{"compound": "bare rhodium(111)", "system": "reaction Ru(EtCp)2 → C14H17Ru* + H* (by C-H scission; Ru(EtCp)2 = bis(ethylcyclopentadienyl)ruthenium) at a full inhibitor layer of aniline (bound by aniline → C6H6N* + ½ H2; 3.0 per nm²), surface cell area 0.99 nm²", "method": "r²SCAN+rVV10", "remark": "r2SCAN+rVV10's magnetism here may be an artefact", "Bader charge of the reacting Rh atom at the transition state [e]": 0.28, "Bader charge of the reacting C atom at the transition state [e]": -0.21, "Bader charge of the reacting H atom at the transition state [e]": -0.01}